Simulation summary

Within transition-state theory on rev-vdW-DF2//r2SCAN+rVV10, the reaction O-SiHCl2* + O3 → O-SiCl2(OOOH)* (oxidant's insertion; following O-H* + SiHCl3 → O-SiHCl2* + HCl; the grafted Si is bonded to one O of the surface) on α-cristobalite SiO2(101) with 4.9 single silanols per nm² (1.63 nm² cell) (remark: not checked against measurements; its electronic state is in doubt; one determinant describes ozone poorly) is found to have a log₁₀ of the first-order rate constant for reaction from the adsorbed state, in s⁻¹, at 300 °C of 9.3 and a log₁₀ of the first-order rate constant for reaction from the adsorbed state, in s⁻¹, at 400 °C of 9.7.